First-principles data

Ga2Al2BAs5 (space group P1) (P1 order with 53% unlike pairs) was studied in r2SCAN, where its energy relative to the Cm ordering with 58% unlike pairs equals 0.168 meV per atom.